[RPBE//r2SCAN+rVV10] SiO2(101) surface (α-cristobalite) bearing 4.9 OH/nm² as single silanols, reaction O-Si(nPr)Cl2* + H → O-SiCl2* + C3H8 (ligand's removal by a hydrogen atom; following O-H* + Si(nPr)Cl3 → O-Si(nPr)Cl2* + HCl; the grafted Si is bonded to one O of the surface), 1.63 nm² cell (remark: not checked against measurements): activation energy from the adsorbed state = 0.92 eV, TS energy vs. separated reactants = 1.02 eV, backward barrier from an intermediate = 1.81 eV, overall barrier height, largest energy difference between any state and a later, higher one, counting desorption = 1.02 eV